First-principles data

[r²SCAN] CsTiAt3 [P6_3/mmc, hexagonal]: ⟨μ_spin(Ti)⟩ including induced moments = 1.86 μB
[r2SCAN+rVV10] Ca2Sn2Se5 [Cmc2_1, orthorhombic]: valence-band separation E_v1 − E_v2 = 0.20 eV
[r2SCAN+rVV10] Cs3Pm3PaS8 [R-3m, rhombohedral]: V/N = 32.2 Å3/atom
[r²SCAN] Co2Ga5 [P6_3/mmc, hexagonal]: L* = 75, CIELAB a* = 2, b* value = 2, C* (CIELAB color) = 3
[r²SCAN] HfNi9Zn2 [P4/mmm, tetragonal]: magnetization M = 0.24 μB per atom
[r2SCAN+rVV10] Ca5YSe6 [C2/m, monoclinic]: average QTAIM atomic volume of Ca = 13.7 Å³, average QTAIM atomic volume of Y = 15.9 Å³, average QTAIM atomic volume of Se = 36.3 Å³
[r2SCAN+rVV10] GdBiBr6 [C2, monoclinic]: average QTAIM atomic volume of Gd = 17.0 Å³, average QTAIM atomic volume of Bi = 21.7 Å³, average QTAIM atomic volume of Br = 39.8 Å³
[r²SCAN] Ba3Mg2Au4 [C2/m]: C_abs/V of a small sphere in water (400–700 nm) = 41 μm²/μm³, C_abs/V of a small sphere in water (700–1350 nm) = 5.8 μm²/μm³
[r²SCAN] ZrNi5Sb [P4/mmm, tetragonal]: V/N = 14.2 Å3/atom
[r²SCAN] WPt6Au [P4/mmm, tetragonal]: tungsten 5d density of states at the Fermi energy per eV per tungsten atom = 0.72, platinum 5d density of states at the Fermi energy per eV per platinum atom = 0.59, gold 5d density of states at the Fermi energy per eV per gold atom = 0.32
[r²SCAN] ErNiGe3 [Cmmm]: single-crystal elastic constant C11 = 192 GPa, single-crystal elastic constant C12 = 73.3 GPa, single-crystal elastic constant C13 = 51.7 GPa, single-crystal elastic constant C22 = 265 GPa, single-crystal elastic constant C23 = 52.7 GPa, single-crystal elastic constant C33 = 188 GPa
[r²SCAN] SrCuMnS3 [P21/m]: V/N = 19.8 Å3/atom
[r2SCAN+U] Sr2CrHfO6 [I4/m, tetragonal]: electron effective mass for density of states calculations = 1.8 m_e, conduction band effective density of states N_c at 300 K = 6.1e+19 cm^-3, energy offset of the next same-spin conduction band = 1.47 eV, effective mass (holes) = 4.3 m_e, m*_DOS,h = 6.9 m_e, effective density of states in the valence band at 300 K = 4.5e+20 cm^-3
[r2SCAN+rVV10] C26H20O4 [P-1]: rigidity modulus = 5.2 GPa, Young modulus = 13.6 GPa, lateral contraction ratio ν = 0.31, crystal density = 1.41 g/cm3, hydrostatic bulk modulus = 11.6 GPa, universal elastic anisotropy (A_U) = 3.9
[r2SCAN+rVV10] FrCeCuTe3 [Cmcm]: average QTAIM atomic volume of Fr = 43.2 Å³, average QTAIM atomic volume of Ce = 20.8 Å³, average QTAIM atomic volume of Cu = 16.7 Å³, average QTAIM atomic volume of Te = 44.7 Å³
[r²SCAN] Ca5CrN5 [C2/m, monoclinic]: energy above the convex hull = 24 meV/atom, cohesive energy (E_coh) = 4.52 eV per atom, crystal density = 2.70 g/cm3
[r²SCAN] CaYCuSeS2 [Cmcm, orthorhombic]: first-order pressure coefficient of the electronic gap = 6.2 meV/GPa, theoretical volume deformation potential of the band gap a_V = -0.33 eV, theoretical slope of the minimum direct gap vs. ln(V/V_0) = -0.73 eV, hydrostatic bulk modulus = 53.4 GPa
[r2SCAN + spin-orbit coupling] K2TiI2Br4 [C2/m, monoclinic]: spin splitting of the valence band = 0.00 meV, spin-splitting coefficient α_VB = 0.00 eV Å, spin-orbit-induced spin splitting in the conduction band = 0.00 meV, CB spin-splitting coefficient α = 0.00 eV Å
[r²SCAN] NdCo12B6 [R-3m, rhombohedral]: ΔH_f = -0.24 eV per atom
[r²SCAN] VFeNiPt [I-4m2]: reflectance at 450 nm = 61 %, reflectance at 550 nm = 61 %, reflectance at 633 nm = 61 %, reflectance at 650 nm = 61 %
[r²SCAN] LiSr2CuN2 [P4_2/mnm, tetragonal]: energy above the convex hull = 0.0 meV/atom, cohesive energy (E_coh) = 3.72 eV per atom, crystal density = 4.29 g/cm3
[r²SCAN] LiGaW2O8 [P2/c, monoclinic]: valence-band separation E_v1 − E_v2 = 0.00 eV
[r2SCAN+U] Li4Co3Sn3Sb2O16 [Cm, monoclinic]: mean Bader effective charge Q_B of Li = 0.90 e, mean Bader effective charge Q_B of Co = 1.38 e, mean Bader effective charge Q_B of Sn = 2.53 e, mean Bader effective charge Q_B of Sb = 3.00 e, mean Bader effective charge Q_B of O = -1.33 e
[r²SCAN] GaF2 [C2/c, monoclinic]: ΔH_f = -2.48 eV per atom